First-principles data

Q: What does r2SCAN give for Nb6 S8 Sn1 (P-3)?
A: The unscreened free-electron (Drude) plasma energy is 2.07 eV, the lowest unscreened intraband plasma energy over electric-field directions is 0.56 eV, the energy of the lowest-lying plasmon is 21.33 eV, the solar absorptance α_s (opaque) is 54 %, the T_lum (film thickness 10 nm) is 29 % and the width of the hyperbolic frequency range is 0.39 eV.